DFT results

crystal & space group & functional & formation enthalpy [eV atom⁻¹] \\
\hline
rhombohedral C₃Ge₂Si₃Sn₂ & #160 & PET-MAD-S 1.6 (machine-learned potential) & 0.5 \\
monoclinic InN₄ScY₂ & #8 & PBE & -1.2 \\